Cl₂NbO in C2 (gap: HSE06, wavelength: 420, thickness: 500) was studied in r²SCAN+rVV10 with independent particles and HSE06's gap, where its absorption coefficient at 420 nm equals 0.81 per μm, its limiting solar efficiency of a film 500 nm thick equals 13.3 % and its electronic permittivity by independent particles equals 5.17.